DFT results

We ran r2SCAN+rVV10 on a polar o-phase (Pca21) Hf0.5Zr0.5O2 (111) film with 2 layers of metal ions and vacuum on both sides (c is the polar axis, cation planes alternate between Hf and Zr, equilibrium in-plane lattice, areas of the original cut, nothing adsorbed, face names follow the as-cut polarization) (remark: not checked against measurements; the film left that phase as it relaxed, and what it became depends on the search) and found that its lower principal in-plane strain from the bulk's lattice (positive if tensile) is -8.26 %, its higher principal in-plane strain from the bulk's lattice (positive if tensile) is -5.74 % and its energy gained by relaxing the in-plane lattice is 278.1 meV per cation.

We ran r2SCAN+rVV10 on a substrate-free ZrO2 film 2 cation layers thick, cut parallel to the (101) plane of the tetragonal P42/nmc crystal (bare slab, lateral cell dimensions optimized, areas based on the original cut, indices in the 3.6 × 3.6 × 5.2 Å basis) (remark: not checked against measurements; the film left that phase as it relaxed, and what it became depends on the search) and found that its lower principal in-plane strain from the bulk's lattice (positive if tensile) is -6.55 %, its higher principal in-plane strain from the bulk's lattice (positive if tensile) is -5.12 % and its energy gained by relaxing the in-plane lattice is 245.4 meV per cation.

We ran r2SCAN+rVV10 on a freestanding (-111)-oriented monoclinic HfO2 (P21/c) thin film with a thickness of 8 cation layers (lattice relaxed parallel to the surface, original as-cut areas, both faces bare) (remark: not checked against measurements) and found that its lower principal in-plane strain from the bulk's lattice (positive if tensile) is -0.91 %, its higher principal in-plane strain from the bulk's lattice (positive if tensile) is -0.23 % and its energy gained by relaxing the in-plane lattice is 3.5 meV per cation.